First-principles data

With r²SCAN, we obtain for Sc4MgHf2 [R-3m] a density of states at the Fermi level with spin-orbit coupling of 0.73 per eV per atom and an atomization energy per atom with SOC of 4.23 eV per atom.
With r²SCAN with spin–orbit coupling, we obtain for Sb(TeO3)Cl [Pnma] a VB spin splitting of 0.00 meV, a valence-band spin-splitting strength αv of 0.00 eV Å, a SOC-induced conduction-band spin splitting of 0.00 meV and a CB spin-splitting coefficient α of 0.00 eV Å.
With r²SCAN, we obtain for Mn2GaAl [Pmmm] an aluminum 3p occupation number per atom of 2.5 and a barycentre of the filled part of the Al 3p band referenced to the Fermi energy of -3.74 eV.
Calculations on Na3Cr2VTe6 [C2/m] with r²SCAN+rVV10 yield a site-projected magnetic moment of Cr of 3.22 Bohr magnetons and a site-projected magnetic moment of V of 2.28 Bohr magnetons.
With r²SCAN, we obtain for NaSrMnH6 [F-43m] a convex hull distance ΔE_hull of 0.0 meV per atom, a cohesion energy of 2.58 eV per atom and a density of 2.81 g cm⁻³.
With r²SCAN, we obtain for La4FeRu3As4O4 [P-42m] a fractional change in magnetic moment per fractional change in volume of 1.20 and a bulk modulus of 96.4 GPa.
Calculations on Ca3Co3N5 [P-1] with r²SCAN yield a fractional change in magnetic moment per fractional change in volume of 1.23 and a bulk modulus of 115 GPa.
Calculations on BaSr6Ca2 [C2/m] with r²SCAN yield a heat of formation of 0.02 eV per atom.
With r²SCAN shifted to the HSE06 gap, we obtain for NaLiSb2S4 [C2] a calculated E_onset − Eg of 0.37 eV, a direct-transition absorption onset at α = 10 × 10⁴ cm⁻¹ of 2.32 eV, a direct absorption coefficient at 589 nm of 4.8 per μm and an ideal solar cell efficiency for a 0.5 μm thick absorber with direct absorption only of 23.2 %.
With r²SCAN, we obtain for La2Ni5Si4 [Fmmm] a mean La Bader volume of 20.9 Å^3, a mean Ni Bader volume of 14.6 Å^3 and a mean Si Bader volume of 14.9 Å^3.
Calculations on NiRu2Al3 [Cmmm] with r²SCAN yield a plasma frequency ωp of 4.93 eV, a Fermi velocity vF (rms) of 7.36 ×10⁵ m/s, a ρ0 × λ of 15.3 ×10⁻¹⁶ Ω m², a ħω_p,min of 4.14 eV, an ωp,max of 5.57 eV and a resistivity–mean free path product along the best axis of 12.2 ×10⁻¹⁶ Ω m².
With r²SCAN, we obtain for NiIrCu2 [P4mm] a N(EF) of 0.52 per eV per atom.